Formula; Space group; Method; Energy above the rivals' mixture by the RPA [meV per atom]
YGe2; Cmcm; the RPA on the rivals' mixture (on r2SCAN's orbitals); 39
Sn(CO3)2; P2_1/c; the RPA on the rivals' mixture (on r2SCAN's orbitals); 81